Simulation summary

rev-vdW-DF2 gives CH3CHCH3 adsorbed on Si-terminated C54-TiSi2(111) (remark: this method missed its lab check) a formation energy relative to CH4(g) and H2(g) of 1.41 eV.

RPBE//rev-vdW-DF2 gives SiHOH on Mo(110) (remark: the same calculation in rev-vdW-DF2 missed its lab check) a formation energy relative to H2O(g), SiH4(g) and H2(g) of -2.03 eV.

optB88-vdW//rev-vdW-DF2 gives RhCl* on Al/Rh-terminated RhAl(110) (remark: the same calculation in rev-vdW-DF2 missed its lab check) a formation energy relative to Rh(s), HCl(g) and H2(g) of -0.28 eV.

r2SCAN+rVV10//rev-vdW-DF2 predicts that AlCl3I adsorbed on Al-terminated θ-CuAl2(001) (remark: the same calculation in rev-vdW-DF2 missed its lab check; some starts fell apart, so it may be short-lived) has a formation energy referenced to solid Al and gas-phase HCl, HI and H2 of -6.59 eV.

HSE06 gives (N2)_i in a-GaZnO (Ga:Zn = 1:2) (relative to N2 gas with EF at the conduction band minimum, for a void-adjacent site whose q = 0 configuration is molecular N2 with neither N metal-bound) (remark: a learned potential made the glass; not checked against measurements; without dispersion; one site in one model; includes a lasting rearrangement of the glass) a charged-state formation energy (q = 0) of 0.46 eV.

RPBE//rev-vdW-DF2 predicts that COH* on N/Ti-terminated TiN(100) (remark: the same calculation in rev-vdW-DF2 missed its lab check) has a formation energy relative to CH4(g), H2O(g) and H2(g) of 3.59 eV.

r2SCAN predicts that one added water molecule (whole or as two hydroxyls) in amorphous Ga-Zn oxide (Ga:Zn = 1:1) (at a site beside a void where it rests at charge 0 as two hydroxyls, with O bonded to Ga at 1.85 Å, Zn at 1.99 Å, Zn at 2.49 Å, and O bonded to Ga at 1.98 Å, Zn at 2.01 Å, Zn at 2.09 Å, Fermi level at the conduction band minimum, against water vapour) (remark: a learned potential made the glass; not checked against measurements, and a related check on crystals missed; without dispersion; one site in one model; includes a lasting rearrangement of the glass) has a charged-state formation energy (q = 0) of -1.02 eV.

HSE06 (relaxed in HSE06) predicts that N_O in low-density a-InGaZnO4 (5.53 g/cm³) (original O coordination: 1 Ga at 1.86 Å, 1 Zn at 1.94 Å, 2 In at 2.32 and 2.40 Å, electron chemical potential at the CBM, referred to half a molecule each of N2 and O2) (remark: a learned potential made the glass; not checked against measurements, and a related check on crystals missed; one site in one model) has a charged-state formation energy (q = 0) of 4.95 eV and a charged-state formation energy (q = -1) of 3.83 eV.

optB88-vdW//rev-vdW-DF2 predicts that SiN(C(CH3)(NCH3))(CH3) on the Ni-terminated δ-Ni2Si(100) surface (b < a < c) (remark: the same calculation in rev-vdW-DF2 missed its lab check; the surface itself rearranges) has a reaction energy of formation from gaseous CH4, NH3, SiH4 and H2 of 2.06 eV.

HISS predicts that an N vacancy near the interface of Si3N4 on the polar faces of GaN (GaN(0001)/a-Si3N4, Ga face, interface 1, 3.7 Å into a-Si3N4, site coordinated by 3 Si, Fermi energy at the GaN valence-band edge, vs. N2 molecules) (remark: one site in one model; includes a wider rearrangement of the stack; not checked against measurements) has a ΔHf (q = +1) of -2.31 eV.

HISS gives interstitial O in amorphous In-Ga oxide (In:Ga = 1:1) (at a site where it rests at charge 0 as a peroxide ion, with O bonded to In at 2.17 Å, In at 2.19 Å, and O bonded to Ga at 1.96 Å, Ga at 2.20 Å, In at 2.29 Å, Fermi level at the conduction band minimum, against ½O2) (remark: a learned potential made the glass; not checked against measurements, and a related check on crystals missed; one site in one model) a charged-state formation energy (q = 0) of 0.96 eV and a charged-state formation energy (q = -2) of -1.74 eV.

HISS predicts that amorphous indium zinc oxide (2:1 In:Zn) with one O replaced by F (relative to half a molecule each of F2 and O2, electron chemical potential at the CBM, O site with original nearest neighbours Zn at 2.07, 2.10 Å and In at 2.17, 2.32 Å) (remark: a learned potential made the glass; not checked against measurements; one site in one model) has a charged-state formation energy (q = +1) of -1.56 eV.

rev-vdW-DF2 gives SiH2N(CH3)2* on Ni/Si-terminated NiSi(111) (remark: this method missed its lab check) a reaction energy of formation from gaseous CH4, NH3, SiH4 and H2 of -0.12 eV.

HSE06 (relaxed in HSE06) gives (O2)_i in a-Ga2O3 (at a void-edge site hosting molecular O2 (S = 1) at q = 0, neither O coordinated to a metal, EF = EC, O2 gas reference) (remark: a learned potential made the glass; not checked against measurements, and a related check on crystals missed; without dispersion; one site in one model) a charged-state formation energy (q = 0) of 0.61 eV, a charged-state formation energy (q = -1) of -0.50 eV and a charged-state formation energy (q = -2) of -1.28 eV.

r2SCAN gives chlorine incorporated in place of oxygen in an amorphous oxide of In, Ga and Zn in the atomic ratio 3:2:1 (original O coordination: 1 Ga at 1.89 Å, 1 Zn at 1.94 Å, 2 In at 2.18 and 2.49 Å, electron chemical potential at the CBM, referred to half a molecule each of Cl2 and O2) (remark: a learned potential made the glass; not checked against measurements; one site in one model) a charged-state formation energy (q = +1) of 1.78 eV.

RPBE//rev-vdW-DF2 predicts that Ti(CH3CH(CH2)CH3)F3(ads) on Al3Ti(110) (Al termination) (remark: the same calculation in rev-vdW-DF2 missed its lab check) has a formation energy referenced to solid Ti and gas-phase CH4, HF and H2 of -1.95 eV.

r2SCAN+rVV10//rev-vdW-DF2 predicts that adsorbed SiH2SiH2 on Si-terminated tetragonal WSi2(112) (remark: the same calculation in rev-vdW-DF2 missed its lab check; some starts fell apart, so it may be short-lived) has a formation energy relative to SiH4(g) and H2(g) of -1.24 eV.

HISS predicts that interstitial O in amorphous In-Ga-Zn oxide (In:Ga:Zn = 1:4:1) (at a site where it rests at charge 0 as a peroxide ion, with O bonded to Zn at 1.96 Å, Ga at 2.08 Å, and O bonded to Ga at 1.88 Å, Zn at 2.08 Å, Fermi level at the conduction band minimum, against ½O2) (remark: a learned potential made the glass; not checked against measurements, and a related check on crystals missed; one site in one model) has a charged-state formation energy (q = 0) of 0.56 eV and a charged-state formation energy (q = -2) of -1.88 eV.

r2SCAN+rVV10//rev-vdW-DF2 predicts that atomic O adsorbed on Ru(0001) precovered with 1.3 dmpd per nm² (1.59 nm² cell, dmpd: 2,4-dimethylpentadienyl) (remark: the same calculation in rev-vdW-DF2 missed its lab check on clean surfaces) has a formation energy relative to H2O(g) and H2(g) of -0.67 eV.

HSE06 gives interstitial O near the interface of amorphous Al2O3 on amorphous InGa3Zn2O8 (6.4 Å into the amorphous InGa3Zn2O8 from interface 2, bonded to 1 O at charge +2, bonded to 1 Ga + 2 In + 1 Zn at charge -2, Fermi level at the VBM of amorphous InGa3Zn2O8, against O2 molecules) (remark: one site in one model; not checked against measurements) a ΔHf (q = +2) of -1.17 eV and a ΔHf (q = +1) of -0.23 eV.

rev-vdW-DF2 predicts that CHCHCC adsorbed on the Mo/N-terminated (001) surface of β-Mo2N (remark: this method missed its lab check) has a formation energy relative to CH4(g) and H2(g) of 4.18 eV.

r2SCAN gives interstitial H near the interface of Al2O3 on As-terminated In0.5Ga0.5As(001) (9.2 Å into the In0.5Ga0.5As from interface 1, the upper As-terminated (001) face of In0.5Ga0.5As against Al2O3, bonded to 1 As + 1 In at charge +1, bonded to 1 Ga at charge -1, Fermi level at the VBM of In0.5Ga0.5As, against H2 molecules) (remark: one site in one model; its depth differs with its charge; not checked against measurements) a ΔHf (q = -1) of 1.93 eV.

r2SCAN+rVV10//rev-vdW-DF2 predicts that AlBrI adsorbed on Al-terminated Al3Ta(110) (remark: the same calculation in rev-vdW-DF2 missed its lab check) has a formation energy referenced to solid Al and gas-phase HBr, HI and H2 of -3.50 eV.

HSE06 predicts that H_O (one H on an O site) in amorphous In2O3 (mean over 3 sites with 4 In around the site, Fermi level at the conduction band minimum, against ½O2 and ½H2) (remark: a learned potential made the glass; not checked against measurements; some of its traps are shallow in r2SCAN, and may ionise in a larger cell) has a charged-state formation energy (q = -1) of 5.01 eV.